Calculated properties

| formula | space group | functional | calculated band gap [eV] |
|---|---|---|---|
| Ge2CdBr6 | P-31m, No. 162 | HSE06 | 3.33 |